DFT results

Cu3AsS3Se (space group Cm), Cd substituting for Cu (site 1 of 2), 1 in 12 by r2SCAN meta-GGA -> density of electronic states g(E) within roughly 0.4 eV on either side of the Fermi level 0.253 states/eV per atom
CaNiSi3 (space group I4mm), neutral Si monovacancy (5-fold site), 25-atom simulation cell by MS-B86bl -> density of electronic states g(E) within roughly 0.4 eV on either side of the Fermi level 0.274 states/eV per atom
Ta5WAl2C4 (space group P-3m1) by r2SCAN+SOC -> density of electronic states g(E) within roughly 0.4 eV on either side of the Fermi level 0.301 states/eV per atom
Y3SnTe2 (space group C2/m), Bi substituting for Y (site 2 of 2), 1 in 15 by EV93 -> density of electronic states g(E) within roughly 0.4 eV on either side of the Fermi level 0.349 states/eV per atom
MnHgTe2 (space group R-3m), In atom occupying a Hg lattice site, 1-in-7 replacement by DFT-LDA -> density of electronic states g(E) within roughly 0.4 eV on either side of the Fermi level 0.436 states/eV per atom, spin polarisation near the Fermi level 20.99 %, net spin magnetization integrated over the cell 23.51 μ_B, maximum local spin moment 3.742 μ_B
Ba3Sc2ZrO9 (space group P-3m1), Ti substituting for Sc, 1 in 4 by HSE06 hybrid DFT -> density of electronic states g(E) within roughly 0.4 eV on either side of the Fermi level 0.276 states/eV per atom, spin polarisation near the Fermi level -84.43 %, net spin magnetization integrated over the cell 3 μ_B, maximum local spin moment 0.443 μ_B
CuCrO4 (space group C2/c) by r2SCAN meta-GGA -> density of electronic states g(E) within roughly 0.4 eV on either side of the Fermi level 0.264 states/eV per atom
CoAlO4 (space group Cmmm) by r2SCAN+rVV10 -> density of electronic states g(E) within roughly 0.4 eV on either side of the Fermi level 0.309 states/eV per atom, spin polarisation near the Fermi level -91.08 %, maximum local spin moment 0.899 μ_B